K2Sb2HfS6 [P-3], (10-10) surface, 17.6 Å film / PBEsol / specific surface energy: 0.42 J/m2
Sn2Sb2SeTe4 [Cm], (010) surface, 12.2 Å film / r²SCAN / IP: 4.41 eV